Calculated properties

HSE06 on r2SCAN geometries predicts that 3C-SiC:Sb (F-43m, [Sb] = 1.5×10²¹ cm⁻³, 3.12% of C sites) (neutral dopants in a periodic supercell, undoped r2SCAN lattice parameters, without SOC) (remark: not checked against measurements) has a mean energy of the second-lowest Sb p level in the valence band (above the valence band edge) of -0.140 eV, a bottom of the second-lowest Sb p level in the valence band (above the valence band edge) of -0.140 eV, a top of the second-lowest Sb p level in the valence band (above the valence band edge) of -0.140 eV, a filling of the second-lowest Sb p level in the valence band of 100 % and a share on Sb of the second-lowest Sb p level in the valence band of 30 %.